DFT results

Crystal  Method  Remark  Dissociation energy at 0 K [eV]
gas-phase dissociation GeF4(OMe2)⁺ (in loosely held pieces) → GeF4 + Me2O⁺  ωB97M-V//ωB97X-D3(BJ)  not checked against measurements  0.18